| formula | case | functional | remark | result |
|---|---|---|---|---|
| neutral N atom interacting with a neutral Se atom in vacuum | lowest electronic state found, head-on collision, by centre-of-mass energy | scalar-relativistic ωB97M-V | not checked against measurements | r_min(E = 1000 eV) 0.3935 Å; r_min(E = 3000 eV) 0.2475 Å |
| gaseous Nb(NtBu)(OH)2⁻ | singlet, anion of: (tert-butylimido)dihydroxoniobium | ωB97X-D3(BJ) | - | charge on the Nb atom from Hirshfeld population analysis (HPA) 0.24 e; q_Hirshfeld(NtBu) -0.60 e; Hirshfeld charge on each OH ligand -0.32 e |
| amorphous InGaZnO4 | In atom (bonded to 6 O; 3.77 Å from the defect) at an O vacancy (charge +2; the missing O was bonded to 2 In and 1 Ga; nearest metals Ga at 2.4 Å, In at 2.5 Å, In at 2.5 Å, Ga at 3.0 Å and Zn at 3.1 Å) | r²SCAN | such values missed their lab check, which had only other elements; a learned potential made the glass | ¹¹⁵In nuclear quadrupole coupling constant (C_Q) -199 MHz; quadrupolar asymmetry 0.89 |
| sodium- and boron-codoped wurtzite ZnO, with 4.17% and 4.17% of cation sites occupied, respectively | stress-free, one quasi-random Zn44Na2B2O48 cell | r²SCAN | not checked against measurements | thickness coupling coefficient kt² 7.1 % |
| dissociation of adsorbed HCOO into adsorbed HCO and O on Mo(321) | - | harmonic transition-state theory on rev-vdW-DF2 | this method missed its lab check on barriers | decadic logarithm of the forward rate coefficient in s⁻¹ at 200 °C 9.1; decadic logarithm of the forward rate coefficient in s⁻¹ at 300 °C 9.7; decadic logarithm of the forward rate coefficient in s⁻¹ at 400 °C 10.1; log10 of the reverse reaction rate per site in s⁻¹ at unit coverages and 300 °C -1.0 |
| FeSi-type AuBe | r2SCAN structure | r2SCAN + spin-orbit coupling + Boltzmann transport with a constant mean free path | not checked against measurements | transverse orbital magnetoresistance Δρ/ρ at Bλ = 100 T nm (averaged over three axes) 2.1 %; transverse orbital magnetoresistance Δρ/ρ at Bλ = 1000 T nm (averaged over three axes) 63 %; ordinary (orbital) longitudinal magnetoresistance averaged over three axes at a field–mean-free-path product of 100 T nm 0.75 %; ordinary (orbital) longitudinal magnetoresistance averaged over three axes at a field–mean-free-path product of 1000 T nm 16 % |
| neutral Ar atom interacting with a neutral Au atom in vacuum | lowest electronic state found | scalar-relativistic r2SCAN | - | HOMO level at 2.2 Å separation -5.23 eV; HOMO level at 2.4 Å separation -5.51 eV; HOMO level at 2.6 Å separation -5.73 eV; HOMO level at 2.8 Å separation -5.91 eV; HOMO level at 3 Å separation -6.05 eV |
| neutral Be atom interacting with a neutral Pb atom in vacuum | lowest electronic state found | scalar-relativistic r2SCAN | - | HOMO level at 1.6 Å separation -5.17 eV; HOMO level at 1.8 Å separation -5.33 eV; HOMO level at 2 Å separation -5.01 eV; HOMO level at 2.2 Å separation -4.76 eV |